Formula; Space group; System; Theory; Remark; Result
TiNb2TaC4; P4/mmm; -; HSE06; -; density of states within about 0.4 eV of the Fermi energy 0.262 states/eV per atom
ScPbIO6; P312; neutral interstitial fluorine (F_i), 27-atom supercell; HSE06; -; "calculated largest E_g near the Fermi energy 3.692 eV; calculated highest occupied to lowest unoccupied eigenvalue gap 0.000 eV"
RbAu2PSe4(100) surface; I222; t_film = 12.8 Å; LDA; -; VBM depth below vacuum 4.6 eV
Co3Ni2Ag; P-6m2; (11-20) surface, 6.4 Å film; HSE06; doubtful: the cells may be in different spin or electronic states, so their differences needn't come from the stated change; "density of states within about 0.2 eV of the Fermi energy 0.191 states/eV per atom; spin polarisation near the Fermi level 6.90 %; largest single-site spin moment (m_max) 2.155 μB"
SnCl2; C2/m; two-dimensional (2D) nanosheet, layer count 1; r²SCAN; -; electron band mass 0.58 m0
TiAl3; P63/mmc; neutral Ti-on-Al antisite, 48-atom cell, Ti-rich; LDA; doubtful: it includes the strain energy of another functional's geometry; E_f -0.6 eV
HfRh2Zn; P4/mmm; neutral Zn-on-Rh antisite, 32-atom cell, from the pure elements; r²SCAN; -; E_f 2.9 eV
LaSc2Ga4(100) surface; Immm; t_film = 4.1 Å; r²SCAN; -; "average nearest-neighbor distance 2.655 Å; extent of the slab's atomic coordinates along the surface normal 2.258 Å; closest atom–atom distance 2.455 Å"
LaTi7Ni4; Imm2; large pair separation; optPBE-vdW; -; density of states within about 0.4 eV of the Fermi energy 1.509 states/eV per atom
Al3B5N5P3; Cm; -; optB88-vdW; doubtful: it includes the strain energy of another functional's geometry; formation energy -0.8 eV atom⁻¹
ZnCdAs8; P-1; -; r²SCAN; -; average volume per atom 23 Å3/atom
Mg3Zn3S5Se; P1; -; MACE-MPA-0 (machine-learned potential); -; formation energy -1.1 eV atom⁻¹
stannite Cu2CdSnSe4; I-42m; arsenic substituting for selenium (As_Se), 1/16 substitution; optPBE-vdW; doubtful: it includes the strain energy of another functional's geometry; substitution energy E_sub 1.0 eV
VNbO4(110) surface; C2/c; t_film = 8.8 Å; HSE12; -; calculated energy gap 2.8 eV
CdSiP2; I-42d; neutral P-on-Si antisite, 40-atom cell; r²SCAN; -; "average nearest-neighbor outward relaxation at the defect site 0.026 Å; largest displacement of a host atom 0.027 Å"
SrRuAlO6; P312; -; r²SCAN+D3(BJ); -; largest single-site spin moment (m_max) 0.614 μB